{"compound": "Hf₅NbN₆", "space_group": "P-3m1", "system": "+1% (0001) biaxial strain", "method": "r2SCAN", "lattice strain perpendicular to the (0001) planes [%]": -0.836}
{"compound": "WMoSe4", "space_group": "P-6m2", "system": "-0.8% biaxial strain in the (0001) plane", "method": "PBE+D3(BJ)", "lattice strain perpendicular to the (0001) planes [%]": 0.335}
{"compound": "CaPdF₆", "space_group": "R-3", "system": "-3% (0001) biaxial strain", "method": "PBEsol", "lattice strain perpendicular to the (0001) planes [%]": 2.335}
{"compound": "WSeTe", "space_group": "P-6m2", "system": "+3% (0001) biaxial strain", "method": "rev-vdW-DF2", "lattice strain perpendicular to the (0001) planes [%]": -1.506}
{"compound": "Ti₄HfCN₄", "space_group": "R3m", "system": "-1.5% (0001) biaxial strain", "method": "PBEsol", "lattice strain perpendicular to the (0001) planes [%]": 1.080}
{"compound": "Sb₂Se₂Te", "space_group": "R-3m", "system": "+2% (0001) biaxial strain", "method": "PBE+D3(BJ)", "lattice strain perpendicular to the (0001) planes [%]": -2.194}
{"compound": "ordered In₀.₅Al₀.₅N", "space_group": "P3m1", "system": "+1% (0001) biaxial strain", "method": "PBE", "lattice strain perpendicular to the (0001) planes [%]": -0.549}
{"compound": "ordered Sn₀.₀₆₂₅Ge₀.₅₆₂₅Si₀.₃₇₅", "space_group": "P3m1", "system": "-1.2% (0001) biaxial strain", "method": "PBE", "lattice strain perpendicular to the (0001) planes [%]": 0.586}
{"compound": "W3TaS4Se4", "space_group": "P3m1", "system": "-0.8% biaxial strain in the (0001) plane", "method": "PBE+D3(BJ)", "lattice strain perpendicular to the (0001) planes [%]": 0.248}
{"compound": "InSc3O6", "space_group": "R3", "system": "+1% biaxial strain in the (0001) plane", "method": "PBE", "lattice strain perpendicular to the (0001) planes [%]": -0.901}
{"compound": "TiSe", "space_group": "P63/mmc", "system": "+2.4% biaxial strain in the (0001) plane", "method": "PBEsol", "lattice strain perpendicular to the (0001) planes [%]": -1.769}
{"compound": "Sn₆SiO₈", "space_group": "P6₃mc", "system": "-2.4% (0001) biaxial strain", "method": "PBEsol", "lattice strain perpendicular to the (0001) planes [%]": 1.256}